First-principles data

Q: What does HSE06 hybrid DFT give for RaNaAgSiS4 in C2, No. 5?
A: The computed band-gap energy is 3.1 eV.

Task: estimate the r2SCAN meta-GGA result for a neutral molybdenum-on-palladium antisite (next to 2 Mg, 2 Mo and 8 Pd) in intermetallic MgMoPd6 in P4/mmm, No. 123 (32-atom cell, from the pure elements).
Answer: formation enthalpy 0.9 eV

Q: What does HSE06 hybrid DFT give for As substituting for C (site 6 of 6) in GeSi3C3Sn in P1 (1 in 12)?
A: The substitution energy E_sub is 0.6 eV.

Task: estimate the rev-vdW-DF2 result for silicon incorporated on the indium sublattice (next to 1 As and 5 Sb) in In7As3Sb4 in C2/m, No. 12 (1 in 21) (remark: doubtful: it includes the strain energy of another functional's geometry).
Answer: substitution energy E_sub 0.7 eV

Task: estimate the HSE06 hybrid DFT result for silver incorporated on the magnesium sublattice in magnesium yttrium copper phosphide (MgYCuP2) in P3m1, No. 156 (1 in 9) (remark: doubtful).
Answer: substitution energy E_sub 1.9 eV

Q: What does HSE06+D3(BJ) give for a neutral Se vacancy (site 2 of 4) in SnPt2S2Se4 in P3m1 (36-atom cell, from the pure elements) (remark: doubtful: it includes the strain energy of another functional's geometry)?
A: The formation enthalpy is 2.7 eV.

Q: What does r2SCAN meta-GGA give for the neutral hafnium vacancy in hafnium titanium carbide (HfTi3C2) in P63/mmc, No. 194 (48-atom cell)?
A: The mean radial displacement of the defect's first coordination shell (positive outward) is -0.001 angstrom and the maximum host-atom displacement Δr_max is 0.054 angstrom.

Q: What does PET-OMat-S (machine-learned potential) give for iron niobium germanide (FeNbGe2) in P4/nmm, No. 129?
A: The heat of formation is -0.3 eV per atom.

Q: What does DFT-LDA give for the (10-11) surface of Ta2W3Mo2 in R-3m (11.4 Å film) (remark: doubtful: it includes the strain energy of another functional's geometry)?
A: The surface energy σ is 3.9 J/m2.

Q: What does r2SCAN meta-GGA give for a neutral O interstitial in Hf2CrSi2 in P4/mbm (30-atom cell, from the pure elements) (remark: doubtful: it includes the strain energy of another functional's geometry)?
A: The formation enthalpy is -4.4 eV.

Q: What does HSE06+D3(BJ) give for hafnium titanium telluride (Hf2TiTe6) in C2/m, No. 12?
A: The electronic DOS in a window of about ±0.2 eV centered on the Fermi energy is 0.180 states/eV per atom.

Task: estimate the r²SCAN+D3(BJ) result for lanthanum titanium oxide (La3Ti4O12) in Amm2, No. 38.
Answer: electronic DOS in a window of about ±0.4 eV centered on the Fermi energy 0.247 states/eV per atom

Q: What does MACE-MPA-0 (machine-learned potential) give for palladium incorporated on the tellurium sublattice (3-fold site) in rhombohedral As2Te3 (1 in 21) (remark: doubtful: it includes the strain energy of another functional's geometry)?
A: The substitution energy E_sub is 0.3 eV.

Q: What does HSE06 hybrid DFT give for calcium incorporated on the strontium sublattice (6-fold site) in strontium vanadium oxide (Sr3V2O8) in R-3m, No. 166 (1 in 12) (remark: doubtful: it includes the strain energy of another functional's geometry)?
A: The substitution energy E_sub is 0.4 eV.

Q: What does r2SCAN meta-GGA give for zinc incorporated on the aluminum sublattice (site 2 of 2) in defect chalcopyrite CdAl2S4 in I-4, No. 82 (1 in 10)?
A: The unit cell dimension a is 5.609 angstrom, the lattice parameter c is 10.15 angstrom, the avg. dopant–NN distance (4 neighbors) is 2.324 angstrom and the relative change in volume per atom is 0.379 %.

Task: estimate the HSE06 hybrid DFT result for Nb4Co3RuAl2 in C2.
Answer: electronic DOS in a window of about ±0.4 eV centered on the Fermi energy 0.550 states/eV per atom